Compound & Case & Theory & Remark & Jump distance [Å] & Maximum net displacement of a glass atom in the jump over the barrier [Å] & Hopping barrier for that one jump from its shallower minimum, using coarser settings [eV] & E$_{m}$ of that single hop from its lower-energy site (coarser settings) [eV] \\
\hline
a-SiC:H with 42 at.% H (modeled as Si$_{40}$C$_{44}$H$_{60}$) & one Kr atom, at one cell's bottleneck, centred 1.53 Å from the nearest atom of the undisturbed glass, closest contact Kr to H 2.46 Å & r2SCAN+rVV10 & the glass is a bond-switching model & 7.2 & 1.8 & 1.55 & 1.74 \\